Calculated properties

We ran r²SCAN+rVV10//rev-vdW-DF2 on the surface reaction PtCl2(CO)2* → PtCl(CO)2* + Cl* over PtSi(011), Si-terminated, axes b < a < c, with a preadsorbed I density of 5.7 per nm² (cell cross-section 1.58 nm^2) (remark: the same calculation in rev-vdW-DF2 missed its lab check on clean surfaces' barriers; the surface itself rearranges; it may split as it lands; the barrier may be far too high, as the top wasn't joined to the reactant; no saddle, as the path falls straight to the products) and found that its top of the proposed energy profile, referenced to the adsorbed reactant is 0.73 eV.
We ran RPBE//rev-vdW-DF2 on the reaction SiH2I2* → SiHI2* + H* on Ni-terminated δ-Ni2Si(100) (axes b < a < c) precovered with 5.7 CO per nm² (cell cross-section 1.05 nm^2) (remark: the layer rearranges into a higher form than its reference, and a lower one may exist; it may split as it lands; no saddle was found on the path) and found that its top of the proposed energy profile, referenced to the adsorbed reactant is 0.01 eV.
We ran rev-vdW-DF2 on adsorbed Mo(PF3)2 splitting into adsorbed Mo(PF3) and PF3 on tetragonal MoSi2(110) with Mo/Si termination (remark: this method missed its lab check; a ligand is bound by another atom than usual; no saddle was found on the path) and found that its top of the proposed energy profile, referenced to the adsorbed reactant is 0.13 eV.
When the reaction Al(CH3CH(CH2)CH3)3* → Al(CH3CH(CH2)CH3)2* + CH3CH(CH2)CH3* on Al/Sc-terminated Al3Sc(111) precovered with 3.4 N(CH3)2 per nm² (2.03 nm² cell) is calculated with optB88-vdW//rev-vdW-DF2 (remark: the same calculation in rev-vdW-DF2 missed its lab check on clean surfaces' barriers; the layer rearranges into a higher form than its reference, and a lower one may exist; the barrier may be far too high, as the top wasn't joined to the reactant; getting through the layer probably has a higher barrier; no saddle, as the path falls straight to the products), the top of the proposed energy profile, referenced to the adsorbed reactant is 0.43 eV and the barrier along the proposed path, relative to the gas-phase reactant is -0.30 eV.